| Compound | Space group | Theory | Result |
|---|---|---|---|
| trigonal CaSiSeO6 | P312 | hybrid DFT (HSE06) | me* 0.64 m0 |
| orthorhombic Zr2VSi2Ge | Cmmm | N12 | total magnetic moment per atom 0.09 μB per atom |